First-principles data

Calculations on a vacancy on the N sublattice neighboring a Sc-on-Al substitution in 2H-aluminium nitride (Q = +2, S = 1/2, point group ~Cs) with r2SCAN on HSE06 geometries yield an integrated spin density summed over all Al sites of 0.50 electrons, an integrated spin density summed over all N sites of 0.26 electrons and an integrated spin density summed over all Sc sites of 0.24 electrons.

With HSE, we obtain for a Ga-on-Al substitution neighboring a F-on-O substitution in α-aluminum(III) oxide (spin-1/2 center with charge 0 and roughly C1 symmetry) (remark: this charge is never the stable one) an integrated spin density summed over all Al sites of 0.03 electrons, an integrated spin density summed over all F sites of 0.11 electrons, an integrated spin density summed over all Ga sites of 0.48 electrons and an integrated spin density summed over all O sites of 0.38 electrons.

With DD-PBE0 on HSE06 geometries, we obtain for an Y-on-Ti substitution neighboring an Al-on-Ti substitution in anatase (titanium(IV) oxide) (Q = -1, S = 1/2, point group ~Cs) (remark: this charge is never the stable one) an integrated spin density summed over all Al sites of -0.01 electrons, an integrated spin density summed over all O sites of 1.03 electrons, an integrated spin density summed over all Ti sites of -0.03 electrons and an integrated spin density summed over all Y sites of 0.00 electrons.

Calculations on a N-on-O substitution neighboring an Al-on-In substitution in cubic diindium trioxide (q = +2, S = 1/2, 6-fold coordinated In site with a mean O–In distance of 2.19 Å, approximate C1 symmetry) with PBEsol on HSE06 geometries yield an integrated spin density summed over all Al sites of 0.00 electrons, an integrated spin density summed over all In sites of 0.03 electrons, an integrated spin density summed over all N sites of 0.64 electrons and an integrated spin density summed over all O sites of 0.32 electrons.

Calculations on a Zr-on-La substitution neighboring an Al-on-La substitution in A-type lanthanum sesquioxide (Q = 0, S = 1/2, point group ~Cs) with DD-PBE0 on HSE06 geometries (remark: this charge is never the stable one) yield an integrated spin density summed over all Al sites of 0.01 electrons, an integrated spin density summed over all La sites of 0.17 electrons, an integrated spin density summed over all O sites of 0.36 electrons and an integrated spin density summed over all Zr sites of 0.46 electrons.

Calculations on the Cu interstitial neighboring an Al-on-Hf substitution in monoclinic hafnium(IV) oxide (P21/c, #14) (spin-1/2 center with charge -1 and roughly C1 symmetry) with HSE (remark: this charge is never the stable one) yield an integrated spin density summed over all Al sites of 0.00 electrons, an integrated spin density summed over all Cu sites of 0.26 electrons, an integrated spin density summed over all Hf sites of 0.38 electrons and an integrated spin density summed over all O sites of 0.36 electrons.